Computed values

amorphous In-Ga oxide (In:Ga = 3:1), metal with the most spin at an O vacancy (charge +1) | LAK on r²SCAN geometries (remark: not checked against measurements; a learned potential made the glass; the isotropic part lacks core polarization; such forms are almost never the stable ones; most sites may ionize in a larger cell) | isotropic ¹¹⁵In hyperfine coupling (mean over 6 sites where that is In): 2463 MHz | Fermi-contact term of the ¹¹⁵In hyperfine interaction (lowest value among 6 sites where that atom is In): 881 MHz | highest ¹¹⁵In Fermi contact hyperfine coupling over 6 sites where the metal in question is In: 5667 MHz | scatter (1σ) of the isotropic ¹¹⁵In hyperfine coupling (over 6 sites where that is In): 1712 MHz
amorphous In-Ga-Zn oxide (In:Ga:Zn = 1:2:1), In atom (neighbours O at 2.08, 2.11, 2.13, 2.15 and 2.19 Å; nearest metal Ga at 3.14 Å; 5.27 Å from the defect) at an O vacancy (charge +1; the missing O was bonded to 2 Ga and 1 Zn; nearest metals Zn at 1.8 Å, Ga at 1.9 Å, Ga at 2.3 Å, Ga at 2.9 Å and Ga at 3.6 Å) | LAK on r²SCAN geometries (remark: not checked against measurements; a learned potential made the glass; the isotropic part lacks core polarization; this form is never the stable one in HSE06) | ¹¹⁵In isotropic hyperfine coupling constant: 135 MHz | weakest principal hyperfine coupling to the indium-115 nucleus: 128 MHz | intermediate-magnitude principal value of the ¹¹⁵In hyperfine tensor: 129 MHz | ¹¹⁵In A-tensor principal value (largest by absolute value): 147 MHz
low-density a-InGaZnO4 (ρ = 5.24 g/cm³), In atom (neighbours O at 1.99, 2.05, 2.10 and 2.14 Å; nearest metal In at 3.16 Å; 4.4 Å from the defect) at an O vacancy (charge +1; the missing O was bonded to 2 In and 2 Zn; nearest metals In at 2.2 Å, Zn at 2.4 Å, In at 2.5 Å, Zn at 2.6 Å and Ga at 3.7 Å) | LAK on r²SCAN geometries (remark: not checked against measurements; a learned potential made the glass; the isotropic part lacks core polarization; this form is never the stable one in HSE06) | ¹¹⁵In isotropic hyperfine coupling constant: 68.6 MHz | weakest principal hyperfine coupling to the indium-115 nucleus: 66.0 MHz | intermediate-magnitude principal value of the ¹¹⁵In hyperfine tensor: 66.5 MHz | ¹¹⁵In A-tensor principal value (largest by absolute value): 73.4 MHz
a-In-Ga-O (cation ratio In:Ga = 1:1), In atom (neighbours O at 2.08, 2.10, 2.13 and 2.33 Å; nearest metal Ga at 3.05 Å; 1.89 Å from the defect) with the most spin in its sphere at an O vacancy (charge +1; the missing O was bonded to 1 In and 2 Ga; nearest metals Ga at 1.7 Å, In at 1.9 Å, Ga at 2.6 Å, Ga at 3.3 Å and In at 3.4 Å) | HSE06 on r²SCAN geometries (remark: not checked against measurements; a learned potential made the glass; this method's Ga and In couplings were 30 to 70% too small in two measured radicals; the isotropic part lacks core polarization; this form is never the stable one in HSE06) | ¹¹⁵In isotropic hyperfine coupling constant: 2148 MHz | weakest principal hyperfine coupling to the indium-115 nucleus: 2054 MHz | intermediate-magnitude principal value of the ¹¹⁵In hyperfine tensor: 2056 MHz | ¹¹⁵In A-tensor principal value (largest by absolute value): 2334 MHz
a-In-Zn-O (cation ratio In:Zn = 1:2), In atom (neighbours O at 2.11, 2.15, 2.16 and 2.17 Å; nearest metal Zn at 3.00 Å; 1.97 Å from the defect) with the most spin in its sphere at an O vacancy (charge +1; the missing O was bonded to 2 In and 2 Zn; nearest metals In at 2.0 Å, Zn at 2.3 Å, Zn at 2.5 Å, In at 2.7 Å and Zn at 3.2 Å) | LAK on r²SCAN geometries (remark: not checked against measurements; a learned potential made the glass; it may ionize in a larger cell; the isotropic part lacks core polarization; this form is never the stable one in HSE06) | ¹¹⁵In isotropic hyperfine coupling constant: 1938 MHz | weakest principal hyperfine coupling to the indium-115 nucleus: 1861 MHz | intermediate-magnitude principal value of the ¹¹⁵In hyperfine tensor: 1866 MHz | ¹¹⁵In A-tensor principal value (largest by absolute value): 2087 MHz
amorphous indium gallium zinc oxide with an atomic ratio of In:Ga:Zn = 1:3:2, In atom (neighbours O at 2.05, 2.06, 2.15, 2.20 and 2.33 Å; nearest metal Ga at 3.17 Å; 5.07 Å from the defect) at an O vacancy (charge +1; the missing O was bonded to 2 Ga and 1 Zn; nearest metals Ga at 1.8 Å, Ga at 1.9 Å, Zn at 2.7 Å, Ga at 3.5 Å and Zn at 3.6 Å) | HSE06 on r²SCAN geometries (remark: not checked against measurements; a learned potential made the glass; this method's Ga and In couplings were 30 to 70% too small in two measured radicals; the isotropic part lacks core polarization; this form is never the stable one in HSE06) | ¹¹⁵In isotropic hyperfine coupling constant: 67.3 MHz | weakest principal hyperfine coupling to the indium-115 nucleus: 62.9 MHz | intermediate-magnitude principal value of the ¹¹⁵In hyperfine tensor: 63.2 MHz | ¹¹⁵In A-tensor principal value (largest by absolute value): 75.6 MHz
amorphous In-Ga-Zn oxide (In:Ga:Zn = 3:1:2), In atom (neighbours O at 2.05, 2.13, 2.17 and 2.18 Å; H at 1.84 Å; nearest metal Zn at 3.05 Å; 1.84 Å from the defect) at an O vacancy holding one H (charge 0; as H on metal; the missing O was bonded to 3 In; nearest metals In at 2.0 Å, In at 2.2 Å, In at 2.4 Å, Zn at 3.4 Å and Zn at 3.5 Å) | r²SCAN (remark: not checked against measurements; a learned potential made the glass; it may ionize in a larger cell; this method's Ga and In couplings were 30 to 70% too small in two measured radicals; the isotropic part lacks core polarization; this form is never the stable one in HSE06) | ¹¹⁵In isotropic hyperfine coupling constant: 786 MHz | weakest principal hyperfine coupling to the indium-115 nucleus: 756 MHz | intermediate-magnitude principal value of the ¹¹⁵In hyperfine tensor: 757 MHz | ¹¹⁵In A-tensor principal value (largest by absolute value): 844 MHz
a-In-Zn-O (cation ratio In:Zn = 1:3), In atom (neighbours O at 2.17, 2.23, 2.23, 2.25, 2.28 and 2.31 Å; nearest metal Zn at 2.89 Å; 4.71 Å from the defect) at an O vacancy (charge +1; the missing O was bonded to 1 In and 3 Zn; nearest metals In at 1.9 Å, Zn at 2.2 Å, Zn at 2.5 Å, Zn at 2.5 Å and In at 3.3 Å) | HSE06 on r²SCAN geometries (remark: not checked against measurements; a learned potential made the glass; it may ionize in a larger cell; this method's Ga and In couplings were 30 to 70% too small in two measured radicals; the isotropic part lacks core polarization; this form is never the stable one in HSE06) | ¹¹⁵In isotropic hyperfine coupling constant: 263 MHz | weakest principal hyperfine coupling to the indium-115 nucleus: 261 MHz | intermediate-magnitude principal value of the ¹¹⁵In hyperfine tensor: 262 MHz | ¹¹⁵In A-tensor principal value (largest by absolute value): 265 MHz
amorphous In-Ga-Zn oxide (In:Ga:Zn = 1:1:2), In atom (neighbours O at 2.05, 2.13, 2.13, 2.14 and 2.21 Å; nearest metal In at 3.04 Å; 5.75 Å from the defect) at an O vacancy holding two H (charge +1; as H2; the missing O was bonded to 2 In and 2 Zn; nearest metals In at 2.1 Å, Zn at 2.3 Å, In at 2.6 Å, Zn at 3.0 Å and Ga at 3.4 Å) | HSE06 on r²SCAN geometries (remark: not checked against measurements; a learned potential made the glass; it may ionize in a larger cell; this method's Ga and In couplings were 30 to 70% too small in two measured radicals; the isotropic part lacks core polarization; this form is never the stable one in HSE06) | ¹¹⁵In isotropic hyperfine coupling constant: 104 MHz | weakest principal hyperfine coupling to the indium-115 nucleus: 102 MHz | intermediate-magnitude principal value of the ¹¹⁵In hyperfine tensor: 102 MHz | ¹¹⁵In A-tensor principal value (largest by absolute value): 109 MHz
amorphous In-Ga-Zn oxide (In:Ga:Zn = 1:4:1), In atom (neighbours O at 2.09, 2.14, 2.24, 2.25, 2.37 and 2.39 Å; nearest metal Ga at 3.14 Å; 4.68 Å from the defect) at an O vacancy (charge +1; the missing O was bonded to 1 In, 2 Ga and 1 Zn; nearest metals Ga at 1.8 Å, In at 2.3 Å, Zn at 2.7 Å, Ga at 2.8 Å and Zn at 3.2 Å) | LAK on r²SCAN geometries (remark: not checked against measurements; a learned potential made the glass; the isotropic part lacks core polarization; this form is never the stable one in HSE06) | ¹¹⁵In isotropic hyperfine coupling constant: 70.5 MHz | weakest principal hyperfine coupling to the indium-115 nucleus: 69.7 MHz | intermediate-magnitude principal value of the ¹¹⁵In hyperfine tensor: 69.9 MHz | ¹¹⁵In A-tensor principal value (largest by absolute value): 71.8 MHz
amorphous indium gallium zinc oxide with an atomic ratio of In:Ga:Zn = 1:3:6, In atom (neighbours O at 2.08, 2.14, 2.16, 2.18 and 2.19 Å; nearest metal Zn at 2.93 Å; 3.89 Å from the defect) at an O vacancy holding one H (charge 0; as H on metal; the missing O was bonded to 1 In and 2 Zn; nearest metals Zn at 1.8 Å, In at 2.2 Å, Zn at 2.5 Å, Zn at 2.8 Å and Zn at 3.0 Å) | HSE06 on r²SCAN geometries (remark: not checked against measurements; a learned potential made the glass; it may ionize in a larger cell; this method's Ga and In couplings were 30 to 70% too small in two measured radicals; the isotropic part lacks core polarization; this form is never the stable one in HSE06) | ¹¹⁵In isotropic hyperfine coupling constant: 165 MHz | weakest principal hyperfine coupling to the indium-115 nucleus: 157 MHz | intermediate-magnitude principal value of the ¹¹⁵In hyperfine tensor: 158 MHz | ¹¹⁵In A-tensor principal value (largest by absolute value): 181 MHz
amorphous indium gallium zinc oxide with an atomic ratio of In:Ga:Zn = 5:1:6, In atom (neighbours O at 2.05, 2.13, 2.18, 2.20 and 2.27 Å; H at 2.09 Å; nearest metal Zn at 3.02 Å; 2.09 Å from the defect) at interstitial H (charge 0; as H on metal; nearest metals Zn at 1.8 Å, Zn at 1.9 Å, In at 2.1 Å, Zn at 2.1 Å and In at 3.2 Å) | LAK on r²SCAN geometries (remark: a learned potential made the glass; the structure isn't a minimum in HSE06; the isotropic part lacks core polarization; this form is never the stable one in HSE06) | ¹¹⁵In isotropic hyperfine coupling constant: -83.0 MHz | weakest principal hyperfine coupling to the indium-115 nucleus: -66.0 MHz | intermediate-magnitude principal value of the ¹¹⁵In hyperfine tensor: -88.0 MHz | ¹¹⁵In A-tensor principal value (largest by absolute value): -94.0 MHz
amorphous indium gallium zinc oxide with an atomic ratio of In:Ga:Zn = 10:1:1, In atom (neighbours O at 2.05, 2.08 and 2.08 Å; nearest metal In at 3.21 Å; 3.77 Å from the defect) with the most spin in its sphere at an O vacancy holding one H (charge 0; as H on metal; the missing O was bonded to 3 In; nearest metals In at 2.1 Å, In at 2.1 Å, In at 3.1 Å, In at 3.7 Å and Ga at 3.7 Å) | r²SCAN (remark: not checked against measurements; a learned potential made the glass; it may ionize in a larger cell; this method's Ga and In couplings were 30 to 70% too small in two measured radicals; the isotropic part lacks core polarization; this form is never the stable one in HSE06) | ¹¹⁵In isotropic hyperfine coupling constant: 4780 MHz | weakest principal hyperfine coupling to the indium-115 nucleus: 4713 MHz | intermediate-magnitude principal value of the ¹¹⁵In hyperfine tensor: 4715 MHz | ¹¹⁵In A-tensor principal value (largest by absolute value): 4911 MHz
amorphous In-Ga-Zn oxide (In:Ga:Zn = 1:1:4), In atom (neighbours O at 2.08, 2.11, 2.12, 2.14 and 2.18 Å; nearest metal Zn at 3.01 Å; 4.72 Å from the defect) at an O vacancy (charge +1; the missing O was bonded to 4 Zn; nearest metals Zn at 1.9 Å, Zn at 1.9 Å, Zn at 2.7 Å, Zn at 2.7 Å and Zn at 3.4 Å) | r²SCAN (remark: not checked against measurements; a learned potential made the glass; it may ionize in a larger cell; this method's Ga and In couplings were 30 to 70% too small in two measured radicals; the isotropic part lacks core polarization; this form is never the stable one in HSE06) | ¹¹⁵In isotropic hyperfine coupling constant: 65.9 MHz | weakest principal hyperfine coupling to the indium-115 nucleus: 64.8 MHz | intermediate-magnitude principal value of the ¹¹⁵In hyperfine tensor: 65.8 MHz | ¹¹⁵In A-tensor principal value (largest by absolute value): 67.1 MHz
amorphous In2O3, In atom (neighbours O at 2.07, 2.11, 2.12 and 2.27 Å; nearest metal In at 3.04 Å; 2.11 Å from the defect) at an O vacancy (charge +1; the missing O was bonded to 3 In; nearest metals In at 2.0 Å, In at 2.1 Å, In at 2.5 Å, In at 3.4 Å and In at 3.7 Å) | r²SCAN (remark: not checked against measurements; a learned potential made the glass; this method's Ga and In couplings were 30 to 70% too small in two measured radicals; the isotropic part lacks core polarization; this form is never the stable one in HSE06) | ¹¹⁵In isotropic hyperfine coupling constant: 1096 MHz | weakest principal hyperfine coupling to the indium-115 nucleus: 1035 MHz | intermediate-magnitude principal value of the ¹¹⁵In hyperfine tensor: 1037 MHz | ¹¹⁵In A-tensor principal value (largest by absolute value): 1216 MHz
amorphous indium gallium zinc oxide with an atomic ratio of In:Ga:Zn = 2:3:1, In atom (neighbours O at 2.11, 2.11, 2.13, 2.21, 2.24 and 2.39 Å; nearest metal Ga at 2.87 Å; 4.83 Å from the defect) at an O vacancy (charge +1; the missing O was bonded to 2 In and 2 Ga; nearest metals In at 2.0 Å, In at 2.4 Å, Ga at 2.4 Å, Ga at 2.7 Å and Zn at 3.1 Å) | HSE06 on r²SCAN geometries (remark: not checked against measurements; a learned potential made the glass; it may ionize in a larger cell; this method's Ga and In couplings were 30 to 70% too small in two measured radicals; the isotropic part lacks core polarization; this form is never the stable one in HSE06) | ¹¹⁵In isotropic hyperfine coupling constant: 93.0 MHz | weakest principal hyperfine coupling to the indium-115 nucleus: 92.0 MHz | intermediate-magnitude principal value of the ¹¹⁵In hyperfine tensor: 92.0 MHz | ¹¹⁵In A-tensor principal value (largest by absolute value): 95.0 MHz